First-principles data

crystal; symmetry; functional; result
MgFeRh4Ga2; P4/mmm; r2SCAN meta-GGA; "Fe 3d PDOS at EF (states/eV/Fe atom) 0.21; Rh 4d PDOS at EF (states/eV/Rh atom) 0.16; Ga 4s PDOS at EF (states/eV/Ga atom) 0.025; Ga 4p PDOS at EF (states/eV/Ga atom) 0.10"
Cm2CF2; P-3m1; r2SCAN meta-GGA; "effective mass of electrons in the (001) plane 0.59 m_0; me*[001] 0.97 m_0"
Pt4Cu3Ga2; C2/m; r2SCAN meta-GGA; calculated band gap 0.0 eV
FeNi9Sn2; P4/mmm; r2SCAN meta-GGA; "Fe 3d PDOS at EF (states/eV/Fe atom) 0.11; Ni 3d PDOS at EF (states/eV/Ni atom) 0.48; Sn 5s PDOS at EF (states/eV/Sn atom) 0.033; Sn 5p PDOS at EF (states/eV/Sn atom) 0.15"
Na2C6O4Br2·4H2O; P-1; r2SCAN+rVV10 shifted to the HSE06 gap; "calculated energy difference ΔE (absorption onset minus band gap) 0.03 eV; energy at which direct absorption first reaches 10 per micrometre 3.28 eV; α_direct at λ = 589 nm 0.00 per μm; ideal solar conversion efficiency of a 0.5 micron thick PV cell without phonon-assisted absorption 9.3 %"
ordered MnGa0.25Al0.75; Pmmm; r2SCAN meta-GGA; largest magnetic moment from the spin density integrated over an atomic sphere 3.31 μB
Y5Bi4Se; I4/m; r2SCAN+rVV10; "modulus of elasticity in shear 39.6 GPa; Young modulus 98.4 GPa; Poisson's ratio (μ) 0.24; mass per unit volume 7.61 g/cm3; bulk modulus 64.2 GPa; universal anisotropy index (5G_V/GR + KV/KR − 6) 1.1"
CrFeSb4; P2/m; r2SCAN meta-GGA; density of states at the Fermi energy including spin-orbit interaction 0.53 per eV per atom
La2Rh6P; Fm-3m; r2SCAN meta-GGA; "average La Bader charge 1.47 e; average Rh Bader charge -0.48 e; average P Bader charge -0.04 e"
Tl3HSe2O8; C2/m; r2SCAN meta-GGA; "ΔE_hull 9 meV atom⁻¹; E_coh 3.48 eV/atom; mass per unit volume 6.35 g/cm3; E_form (SOC) -0.837 eV/atom"
YMgIr2Ga2; P-3m1; r2SCAN meta-GGA; "ε″ (interband, 3 eV) 12; ε″ (interband, 5 eV) 7.3"
Zr12In3Bi; Pmmm; r2SCAN meta-GGA; N(EF) 0.95 per eV per atom